Q: What does PBE give for Cu3RuW2Ti2 (No. 107)?
A: The theoretical bandgap energy is 0.00 eV.